First-principles data

## La2Fe2CoPtB4 (No. 21)
HSEsol results
E_mix (ref. LaFeCoB2 and LaFePtB2, both I-4m2): -12.66 meV/atom